Simulation summary

Mo(cht)(CO)3-dosed a-HfO2, 6.7 OH/nm², i.e. Mo(cht)(CO)3 → Mo(cht)(CO)2* + CO, reaction Mo(cht)(CO)2* + H2 → MoH(cht)(CO)2* + H* (with that H on an atom that held the fragment, with further changes of bonds), 1.19 nm² periodic slab model / ωB97M-V//r2SCAN+rVV10 (remark: not checked against measurements; one patch of a glass that a learned potential made; other bonds change too; the precursor's own reaction is doubtful; the reference surface relaxed to a lower form; the saddle may be that of another motion; the surface rearranged as it relaxed) / E_TS − E_IS, with the adsorbed state as initial state (IS) 1.01 eV / ΔE_TS (vs. separated reactants) 0.89 eV
bare (110) face of tungsten, reaction C8H18O3P* + H2 → OctPO3H2 + H* at a full inhibitor layer of octylphosphonic acid (bound by OctPO3H2 → PC8H18O3* + ½ H2; 5.4 per nm²), 1.48 nm² periodic slab model / optB88-vdW//r2SCAN+rVV10 (remark: r2SCAN+rVV10 missed its lab check on layers' densities and losses) / E_TS − E_IS, with the adsorbed state as initial state (IS) 1.05 eV / ΔE_TS (vs. separated reactants) 1.03 eV / reaction energy before product desorption, relative to the separated reactants 0.97 eV / ΔE, separated reactants → separated products 3.16 eV / energy cost of desorbing the volatile by-product 2.19 eV
OH-terminated α-cristobalite SiO2(101) (single silanols, 4.9 OH/nm²), reaction Ru(PhEt)(Et-chd) → Ru(PhEt)* + Et-chd (with further changes of bonds; Ru(PhEt)(Et-chd) = (1-ethyl-1,4-cyclohexadiene)(ethylbenzene)ruthenium), 1.63 nm² periodic slab model / rev-vdW-DF2//r2SCAN+rVV10 (remark: r2SCAN+rVV10 missed its lab check on barriers; a lower path may exist; other bonds change too; the saddle covers only part of the step; the saddle may be that of another motion) / E_TS − E_IS, with the adsorbed state as initial state (IS) 1.84 eV / ΔE_TS (vs. separated reactants) 1.00 eV
Si0.5Ge0.5(100)-(2×1), with one H on each dimer atom, reaction Si-H* + GeCl4 → Si-GeCl3* + HCl, 1.22 nm² cell / r2SCAN+rVV10 (remark: this method missed its lab check on barriers; one random arrangement of the alloy; other bonds change too) / E_TS − E_IS, with the adsorbed state as initial state (IS) 1.61 eV / ΔE_TS (vs. separated reactants) 1.25 eV
bare TiN(100), reaction [C5H7O2]* + Mo(C6H6)2 → [C5H7O2]Mo(C6H6)* + C6H6 at a full inhibitor layer of acetylacetone (enol) (bound by Hacac → C5H7O2* + ½ H2; 3.4 per nm²), less one molecule per cell,, 1.78 nm² cell / rev-vdW-DF2//r2SCAN+rVV10 (remark: not checked against measurements; its electronic state is in doubt; the top may be a constrained point on the way into the layer) / E_TS − E_IS, with the adsorbed state as initial state (IS) 1.42 eV
bare cubic TaN(100), distorted, reaction Ru(EtCp)2 → Ru(EtCp)* + EtCp* (Ru(EtCp)2 = bis(ethylcyclopentadienyl)ruthenium), 1.54 nm² cell / optB88-vdW//r2SCAN+rVV10 (remark: r2SCAN+rVV10 missed its lab check on barriers; a higher saddle may lie on the way; a structure isn't fully relaxed; its electronic state is in doubt; the ideal slab's distortion is peculiar to this cell; the saddle may be that of another motion) / E_TS − E_IS, with the adsorbed state as initial state (IS) 0.84 eV / ΔE_TS (vs. separated reactants) -0.25 eV
amorphous WO3 with 4.1 OH per nm² (a model of tungsten's native oxide), carrying the product of O-H* + Ru(acac)2(CO)2 → O-Ru(acac)(CO)2* + Hacac, reaction Ru(acac)(CO)2* + H2 → RuH(CO)2* + Hacac, 1.46 nm² periodic slab model / r2SCAN+rVV10 (remark: not checked against measurements; a lower path may exist; one patch of a glass that a learned potential made; the precursor's own reaction is doubtful) / E_TS − E_IS, with the adsorbed state as initial state (IS) 1.51 eV / ΔE_TS (vs. separated reactants) 1.43 eV
amorphous Si3N4 with 4.3 NH2 and 4.3 NH per nm², carrying the product of N-H* + Ru(dmpd)2 → N-Ru(dmpd)* + Hdmpd, reaction Ru(dmpd)* + H2 → RuH(dmpd)* + H* (with that H on an atom that held the fragment), 1.16 nm² cell / ωB97M-V//r2SCAN+rVV10 (remark: not checked against measurements; its edge-sharing tetrahedra may be unusually reactive; one patch of a glass that a learned potential made; the precursor's own reaction is doubtful; the slab has a lower form) / E_TS − E_IS, with the adsorbed state as initial state (IS) 0.54 eV / ΔE_TS (vs. separated reactants) 0.32 eV / reaction energy before product desorption, relative to the separated reactants -0.53 eV
H/Si(110) (1 H on each first-layer Si), reaction Si3H8 → SiH(SiH3)2* + H* (opening one of the surface's Si-Si bonds), 1.25 nm² periodic slab model / ωB97M-V//r2SCAN+rVV10 (remark: r2SCAN+rVV10 missed its lab check on barriers) / E_TS − E_IS, with the adsorbed state as initial state (IS) 2.87 eV / ΔE_TS (vs. separated reactants) 2.43 eV
bare (111) face of copper, reaction C3H7O* + H2O → iPrOH + OH* at a full inhibitor layer of isopropanol (bound by iPrOH → C3H7O* + ½ H2; 3.4 per nm²), 1.48 nm² periodic slab model / optB88-vdW//r2SCAN+rVV10 (remark: r2SCAN+rVV10 missed its lab check on layers' densities and losses) / E_TS − E_IS, with the adsorbed state as initial state (IS) 0.10 eV / ΔE_TS (vs. separated reactants) -0.25 eV / reaction energy before product desorption, relative to the separated reactants -0.31 eV / ΔE, separated reactants → separated products 0.58 eV / energy cost of desorbing the volatile by-product 0.88 eV
bare (10-10) face of ruthenium, reaction [C6H5N]H* + Ru(EtCp)2 → [C6H5N]Ru(EtCp)* + EtCpH (Ru(EtCp)2 = bis(ethylcyclopentadienyl)ruthenium) at a full inhibitor layer of aniline (bound by aniline → C6H6N* + ½ H2; 3.3 per nm²), 0.92 nm² periodic slab model / rev-vdW-DF2//r2SCAN+rVV10 (remark: not checked against measurements; a spectator ligand has slipped on or left its metal; an unconfirmed saddle; crowded by its periodic images; its electronic state is in doubt; r2SCAN+rVV10's magnetism here may be an artefact) / E_TS − E_IS, with the adsorbed state as initial state (IS) 3.35 eV